DFT results

1. a-Ti0.36Ta0.26Y0.2Zr0.18O2.03: r2SCAN meta-GGA (remark: a learned potential made the glass) static dielectric constant 23.7
2. amorphous Ti51Nb32Si17 oxide: r2SCAN meta-GGA (remark: a learned potential made the glass) static dielectric constant 20.1
3. Al0.61Mg0.17B0.14Si0.08O1.455 glass: r2SCAN meta-GGA (remark: a learned potential made the glass) static dielectric constant 7.32
4. a-Si0.62B0.21Al0.17O1.81: r2SCAN meta-GGA (remark: a learned potential made the glass) static dielectric constant 4.23
5. amorphous Si58Ca16Ti15Al11 oxide: r2SCAN meta-GGA (remark: a learned potential made the glass) static dielectric constant 7.07
6. a-ZnGaInOx (Zn:Ga:In = 39:33:28): r2SCAN meta-GGA (remark: a learned potential made the glass) static dielectric constant 13.5
7. a-Hf0.56Y0.44O1.78: r2SCAN meta-GGA (remark: a learned potential made the glass) static dielectric constant 19.6
8. a-Ta0.41Hf0.33Ge0.26O2.21: r2SCAN meta-GGA (remark: a learned potential made the glass) static dielectric constant 13.3
9. amorphous lanthanum zirconium aluminum oxynitride (Zr/(La+Zr+Al) = 0.19, Al/(La+Zr+Al) = 0.06, N/(N+O) = 0.46): r2SCAN meta-GGA (remark: a learned potential made the glass) static dielectric constant 27.6
10. amorphous Ti28Si25Zr25Ge22 oxide: r2SCAN meta-GGA (remark: a learned potential made the glass) static dielectric constant 11.6
11. amorphous hafnium silicon zirconium oxynitride (Si/(Hf+Si+Zr) = 0.31, Zr/(Hf+Si+Zr) = 0.22, N/(N+O) = 0.33): r2SCAN meta-GGA (remark: a learned potential made the glass) static dielectric constant 17.9
12. a-Hf0.62Mg0.23Zr0.15O1.77: r2SCAN meta-GGA (remark: a learned potential made the glass) static dielectric constant 18.9
13. a-In0.65Ge0.22Zn0.13O1.55: r2SCAN meta-GGA (remark: a learned potential made the glass) static dielectric constant 13.9
14. a-S0.56Te0.23Ge0.14As0.07: r2SCAN meta-GGA (remark: a learned potential made the glass) static dielectric constant 10.9
15. a-Al0.56P0.24Si0.13La0.07O1.81: r2SCAN meta-GGA (remark: a learned potential made the glass) static dielectric constant 7.08
16. a-SnGaInOx (Sn:Ga:In = 40:38:22): r2SCAN meta-GGA (remark: a learned potential made the glass) static dielectric constant 15.8
17. a-InWOx (In:W = 87:13): r2SCAN meta-GGA (remark: a learned potential made the glass) static dielectric constant 20.3
18. a-Se0.59In0.2Ge0.13Sb0.08: r2SCAN meta-GGA (remark: a learned potential made the glass) static dielectric constant 19.7
19. amorphous In38Zn37Si25 oxide: r2SCAN meta-GGA (remark: a learned potential made the glass) static dielectric constant 12.1
20. amorphous Ge22Sb21As18Te39: r2SCAN meta-GGA (remark: a learned potential made the glass) static dielectric constant 27.8
21. a-As0.31Se0.29Te0.23Ge0.17: r2SCAN meta-GGA (remark: a learned potential made the glass) static dielectric constant 13.9
22. amorphous Al45Y24Si19Hf12 oxynitride with 19% N: r2SCAN meta-GGA (remark: a learned potential made the glass) static dielectric constant 12.1
23. amorphous silicon lanthanum boron oxynitride (La/(Si+La+B) = 0.26, B/(Si+La+B) = 0.06, N/(N+O) = 0.45): r2SCAN meta-GGA (remark: a learned potential made the glass) static dielectric constant 11.8
24. a-Si0.62Ca0.29Zr0.09O1.71: r2SCAN meta-GGA (remark: a learned potential made the glass) static dielectric constant 7.45